CsCeMo$_{2}$O$_{8}$ (P-3m1)
functional: r²SCAN+U
in-plane electron effective mass m*$_{ab}$: 1.6 m₀
electron effective mass m$_{e}$* along the c direction: 6.4 m₀

NaMnI3 (P21/m)
functional: r²SCAN+U+rVV10
largest sphere-integrated spin magnetic moment: 4.61 μ_B

SrNi$_{3}$Ge$_{2}$ (P6$_{3}$/mmc)
functional: r²SCAN
main component V$_{zz}$ of the EFG tensor at Sr: -3.91 ×10²¹ V/m²
EFG asymmetry parameter η at the Sr site: 0.00
Sr quadrupolar coupling magnitude: 28.8 MHz
highest pure quadrupole resonance frequency of strontium: 4.80 MHz
main component V$_{zz}$ of the EFG tensor at Ge: 1.73 ×10²¹ V/m²
EFG asymmetry parameter η at the Ge site: 0.00

Y$_{8}$CuAl$_{3}$ (P6$_{3}$mc)
functional: r²SCAN
product of resistivity and electron mean free path along the least favourable axis: 44.4 ×10⁻¹⁶ Ω m²

Na$_{2}$BaHfF$_{8}$ (P2/m)
functional: r²SCAN shifted to the HSE06 gap
long-wavelength index of refraction: 1.44
electronic part of the relative permittivity (ε$_{el}$): 2.09
n at 589 nm: 1.45
long-wavelength birefringence: 0.026
birefringence Δn at 589 nm: 0.027
Abbe's number: 87

Li$_{5}$PaS$_{5}$ (C2/m)
functional: r²SCAN
formation energy relative to the convex hull: 33 meV per atom
cohesive energy: 4.25 eV per atom
calculated density: 3.16 g/cm3
ΔE$_{f}$ with SOC: -1.617 eV per atom

RbNaZnS$_{2}$ (C2/c)
functional: r²SCAN+rVV10
calculated minimum direct band gap: 2.93 eV

La$_{3}$Mg$_{3}$Ru$_{2}$ (C2/m)
functional: r²SCAN
main component V$_{zz}$ of the EFG tensor at Ru: 14.3 ×10²¹ V/m²
EFG asymmetry parameter η at the Ru site: 0.95
Ru quadrupolar coupling magnitude: 159 MHz
highest pure quadrupole resonance frequency of ruthenium: 42.3 MHz

PmOCl (P4/nmm)
functional: r²SCAN
m*$_{DOS}$ (electrons): 0.52 m₀
N$_{c}$ at 300 K: 9.5e+18 cm^-3
energy separation between the two lowest conduction bands: 0.38 eV
effective hole mass: 2.2 m₀
hole DOS mass m$_{dh}$: 10 m₀
effective density of states for holes at T = 300 K: 8.1e+20 cm^-3

Y$_{4}$GeSbTe$_{2}$ (P2/m)
functional: r²SCAN+rVV10
mean Bader effective charge Q$_{B}$ of Y: 1.72 e
mean Bader effective charge Q$_{B}$ of Ge: -2.16 e
mean Bader effective charge Q$_{B}$ of Sb: -1.83 e
mean Bader effective charge Q$_{B}$ of Te: -1.44 e

Pa$_{2}$NiC$_{2}$ (I4/mmm)
functional: r²SCAN
volume per atom: 15.3 A^3/atom

Cs$_{2}$PaSe$_{3}$ (C2/m)
functional: HSE06
calculated minimum direct band gap: 2.61 eV

Sc$_{8}$CoAu$_{2}$ (C2/m)
functional: r²SCAN
3d orbital population per Sc atom (occupied states): 1.9
occupied Sc 3d band centre relative to E$_{F}$: -1.36 eV
3d orbital population per Co atom (occupied states): 7.9
occupied Co 3d band centre relative to E$_{F}$: -2.09 eV
5d orbital population per Au atom (occupied states): 9.5
occupied Au 5d band centre relative to E$_{F}$: -5.33 eV

NbNiRuIr (Pmmm)
functional: r²SCAN
lightness (L*): 85
a* value: -1
CIELAB b*: 0.00
C*$_{ab}$: 1

NbGe (P2$_{1}$2$_{1}$2$_{1}$)
functional: r²SCAN
mean Bader effective charge Q$_{B}$ of Nb: 0.84 e
mean Bader effective charge Q$_{B}$ of Ge: -0.84 e

Mg3RhAg (Cmcm)
functional: r²SCAN
formation energy: -0.31 eV per atom

Cs$_{2}$ZnPH (P2$_{1}$/m)
functional: r²SCAN+rVV10
hole effective mass along b: 1.4 m₀
hole mass 18° off [101]: 2.4 m₀
hole effective mass along [10−1]: 4.2 m₀

Na$_{3}$Tl$_{3}$PbCl$_{8}$ (R-3m)
functional: r²SCAN+rVV10
formation energy relative to the convex hull: 50 meV per atom
cohesive energy: 3.20 eV per atom
calculated density: 4.57 g/cm3
ΔE$_{f}$ with SOC: -1.535 eV per atom

RbNa2B6O10Cl (P212121)
functional: r²SCAN
formation energy relative to the convex hull: 1 meV per atom
cohesive energy: 6.01 eV per atom
calculated density: 2.54 g/cm3

La$_{2}$Ag$_{3}$Zn$_{4}$Ga (P-4m2)
functional: r²SCAN
product of resistivity and electron mean free path along the least favourable axis: 35.6 ×10⁻¹⁶ Ω m²

C$_{30}$H$_{16}$N$_{4}$ (P-1)
functional: r²SCAN+rVV10
formation energy: 0.13 eV per atom

LaAu$_{2}$In$_{4}$ (Pnma)
functional: r²SCAN
modulus of elasticity in shear: 31.4 GPa
E-modulus: 83.0 GPa
transverse contraction ratio: 0.32
calculated density: 10 g/cm3
bulk modulus: 76.8 GPa
A^U: 0.35

K$_{2}$NaIrO$_{4}$ (I-4)
functional: r²SCAN
net magnetic moment μ: 0.25 Bohr magnetons per atom

dittmarite-type KMnPO$_{4}$·H$_{2}$O
functional: r²SCAN+U
Néel temperature: 11 K
mean-field estimate of the ordering temperature: 30 K
paramagnetic Curie–Weiss temperature: -41 K
magnon band width: 3.3 meV
maximum spin wave speed c$_{max}$: 1.2 km/s